α-cristobalite SiO2(101) slab bearing 4.9 single silanols (≡Si-OH) per square nanometer of surface, band of the Si-O stretch of OH bonded to Si (mixed with the bend of OH bonded to Si; the lower in wavenumber of 2 such; 2 modes per cell) at the reacting site after the step O-SiH2I* + H2O → O-SiH2(OH)* + HI (earlier: SiH2I2 binds at O-H and loses I as HI), 1.6 nm² surface cell
functional: PBEsol
remark: such values missed their lab check in r2SCAN+rVV10; the product may have lower forms
mean harmonic wavenumber weighted by IR intensity: 867 cm^-1